Computed values

Q: What does DFT-PBEsol give for IrCo3 (Pm-3m, no. 221)?
A: The energy of formation is 0.05 eV per atom.